Calculated properties

compound & symmetry & theory & result \\
\hline
rhombohedral Mn2Ni3As & R-3m & r²SCAN & field gradient Vzz (Mn) -2.20 ×10²¹ V/m²; field gradient's asymmetry (Mn) 0.00; quadrupole coupling size (Mn) 17.6 MHz; highest NQR line (Mn) 5.27 MHz; field gradient Vzz (Ni) 2.84 ×10²¹ V/m²; field gradient's asymmetry (Ni) 0.75 \\
Fe5NiAl6 & Cmmm & r²SCAN & field gradient Vzz (Ni) 2.94 ×10²¹ V/m²; field gradient's asymmetry (Ni) 0.41; quadrupole coupling size (Ni) 11.5 MHz; highest NQR line (Ni) 5.91 MHz \\
trigonal K14Ba2O9 & P-3 & r²SCAN & field gradient Vzz (Ba) -2.31 ×10²¹ V/m²; field gradient's asymmetry (Ba) 0.00; quadrupole coupling size (Ba) 13.2 MHz; highest NQR line (Ba) 6.58 MHz \\
CuCmOTe & P4/nmm & r²SCAN & field gradient Vzz (Cu) -0.58 ×10²¹ V/m²; field gradient's asymmetry (Cu) 0.00; quadrupole coupling size (Cu) 3.08 MHz; highest NQR line (Cu) 1.54 MHz; field gradient Vzz (O) 0.064 ×10²¹ V/m²; field gradient's asymmetry (O) 0.00 \\
rhombohedral CaPdAu2Ga4 & R-3m & r²SCAN & field gradient Vzz (Ca) -0.80 ×10²¹ V/m²; field gradient's asymmetry (Ca) 0.00; quadrupole coupling size (Ca) 0.788 MHz; highest NQR line (Ca) 0.169 MHz; field gradient Vzz (Pd) 1.67 ×10²¹ V/m²; field gradient's asymmetry (Pd) 0.00 \\
ScMgZr2C & P4/mmm & r²SCAN & field gradient Vzz (Sc) -8.31 ×10²¹ V/m²; field gradient's asymmetry (Sc) 0.00; quadrupole coupling size (Sc) 44.2 MHz; highest NQR line (Sc) 9.47 MHz; field gradient Vzz (Mg) -0.04 ×10²¹ V/m²; field gradient's asymmetry (Mg) 0.00 \\
Ti6RuBi2 & P-62m & r²SCAN & field gradient Vzz (Ru) 16.7 ×10²¹ V/m²; field gradient's asymmetry (Ru) 0.01; quadrupole coupling size (Ru) 186 MHz; highest NQR line (Ru) 55.8 MHz; field gradient Vzz (Bi) 14.2 ×10²¹ V/m²; field gradient's asymmetry (Bi) 0.03 \\
rhombohedral Li3Ag3ZnF8 & R-3m & r²SCAN & field gradient Vzz (Li) -0.058 ×10²¹ V/m²; field gradient's asymmetry (Li) 0.86; quadrupole coupling size (Li) 0.056 MHz; highest NQR line (Li) 0.031 MHz; field gradient Vzz (Ag) -6.07 ×10²¹ V/m²; field gradient's asymmetry (Ag) 0.65 \\
orthorhombic KTl2CdCl5 & Immm & r2SCAN+rVV10 & field gradient Vzz (Cd) 0.83 ×10²¹ V/m²; field gradient's asymmetry (Cd) 0.61 \\
orthorhombic Li2SbAsS4 & Imma & r²SCAN & field gradient Vzz (Sb) -1.80 ×10²¹ V/m²; field gradient's asymmetry (Sb) 0.26; quadrupole coupling size (Sb) 23.6 MHz; highest NQR line (Sb) 7.00 MHz; field gradient Vzz (As) -1.28 ×10²¹ V/m²; field gradient's asymmetry (As) 0.58 \\
orthorhombic CsTaWO6 & Imma & r²SCAN & field gradient Vzz (Cs) 0.32 ×10²¹ V/m²; field gradient's asymmetry (Cs) 0.41; quadrupole coupling size (Cs) 0.027 MHz; highest NQR line (Cs) 0.006 MHz; field gradient Vzz (Ta) -15.2 ×10²¹ V/m²; field gradient's asymmetry (Ta) 0.51 \\
monoclinic K2MnBr4 & P2_1/m & r2SCAN+U+rVV10 & field gradient Vzz (Mn) 1.31 ×10²¹ V/m²; field gradient's asymmetry (Mn) 0.31; quadrupole coupling size (Mn) 10.5 MHz; highest NQR line (Mn) 3.09 MHz \\
CaB12C2 & Imma & r²SCAN & field gradient Vzz (Ca) 3.37 ×10²¹ V/m²; field gradient's asymmetry (Ca) 0.48; quadrupole coupling size (Ca) 3.33 MHz; highest NQR line (Ca) 0.696 MHz; field gradient Vzz (C) 2.76 ×10²¹ V/m²; field gradient's asymmetry (C) 0.13 \\
triclinic Sr2MgZn2Sn2(PO4)4 & P1 & r²SCAN & field gradient Vzz (Mg) 1.80 ×10²¹ V/m²; field gradient's asymmetry (Mg) 0.79; quadrupole coupling size (Mg) 8.66 MHz; highest NQR line (Mg) 2.37 MHz \\
rhombohedral Ca2Au6Al3 & R-3c & r²SCAN & field gradient Vzz (Ca) 1.05 ×10²¹ V/m²; field gradient's asymmetry (Ca) 0.00; quadrupole coupling size (Ca) 1.03 MHz; highest NQR line (Ca) 0.222 MHz; field gradient Vzz (Al) 1.92 ×10²¹ V/m²; field gradient's asymmetry (Al) 0.96 \\
orthorhombic MgAgGa6 & Cmmm & r²SCAN & field gradient Vzz (Mg) 0.39 ×10²¹ V/m²; field gradient's asymmetry (Mg) 0.37; quadrupole coupling size (Mg) 1.90 MHz; highest NQR line (Mg) 0.556 MHz; field gradient Vzz (Ag) 3.91 ×10²¹ V/m²; field gradient's asymmetry (Ag) 0.79 \\
tetragonal La2AgSn2 & P4/mbm & r²SCAN & field gradient Vzz (La) 9.03 ×10²¹ V/m²; field gradient's asymmetry (La) 0.54; quadrupole coupling size (La) 45.0 MHz; highest NQR line (La) 9.35 MHz; field gradient Vzz (Ag) 3.95 ×10²¹ V/m²; field gradient's asymmetry (Ag) 0.00 \\
orthorhombic NbNiRuRh & Pmmm & r²SCAN & field gradient Vzz (Nb) -0.61 ×10²¹ V/m²; field gradient's asymmetry (Nb) 0.35; quadrupole coupling size (Nb) 4.75 MHz; highest NQR line (Nb) 0.783 MHz; field gradient Vzz (Ni) -0.32 ×10²¹ V/m²; field gradient's asymmetry (Ni) 0.48 \\
K2TlUCl6 & C2/m & r2SCAN+U & field gradient Vzz (K) -0.99 ×10²¹ V/m²; field gradient's asymmetry (K) 0.69; quadrupole coupling size (K) 1.44 MHz; highest NQR line (K) 0.778 MHz; field gradient Vzz (Tl) -3.81 ×10²¹ V/m²; field gradient's asymmetry (Tl) 0.71 \\
tetragonal FePd6In & P4/mmm & r²SCAN & field gradient Vzz (Fe) -0.19 ×10²¹ V/m²; field gradient's asymmetry (Fe) 0.00; field gradient Vzz (In) 0.67 ×10²¹ V/m²; field gradient's asymmetry (In) 0.00; quadrupole coupling size (In) 12.6 MHz; highest NQR line (In) 2.10 MHz \\
tetragonal Ag2CuSnS4 & I-4 & r²SCAN & field gradient Vzz (S) 10.7 ×10²¹ V/m²; field gradient's asymmetry (S) 0.13; quadrupole coupling size (S) 17.9 MHz; highest NQR line (S) 9.00 MHz \\
SrY5 & Amm2 & r²SCAN & field gradient Vzz (Sr) -2.93 ×10²¹ V/m²; field gradient's asymmetry (Sr) 0.94; quadrupole coupling size (Sr) 21.6 MHz; highest NQR line (Sr) 3.33 MHz \\
trigonal AgPtAsO6 & P-31c & r²SCAN & field gradient Vzz (Ag) 0.88 ×10²¹ V/m²; field gradient's asymmetry (Ag) 0.00; field gradient Vzz (As) 3.29 ×10²¹ V/m²; field gradient's asymmetry (As) 0.00; quadrupole coupling size (As) 24.8 MHz; highest NQR line (As) 12.4 MHz \\
tetragonal Ba3PbF8 & I4/mmm & r²SCAN & field gradient Vzz (Pb) -0.036 ×10²¹ V/m²; field gradient's asymmetry (Pb) 0.00; field gradient Vzz (F) 1.86 ×10²¹ V/m²; field gradient's asymmetry (F) 0.08 \\